GeMoN4 [R3m] by r2SCAN meta-GGA -> V/N 9.3 A^3/atom
MgMnB4 [Pbam], (101) surface by r2SCAN meta-GGA -> work function φ 4.21 eV
InLiN4Si2 [I-4], temperature: 300 by Boltzmann equation in the hybrid HSE06 -> HSE06 lattice thermal conductivity κ_lat at 300 K, averaged over x, y and z 33.0 W/mK, HSE06 Boltzmann-transport lattice thermal conductivity κl along the poorest-conducting direction at 300 K 32.46 W/mK, κL anisotropy (max/min) at 300 K from the HSE06 phonon BTE 1.02, mean ratio of phonon linewidth to phonon frequency at 300 K from the Boltzmann equation with HSE06 force constants 0.50 %, coherence fraction κC/κL at 300 K (HSE06, BTE) 0.00 %
CH2B3N3 [Pmm2] by DD-RSH-CAM -> offset of the lowest direct gap above the band gap calculated with DD-RSH-CAM 0.26 eV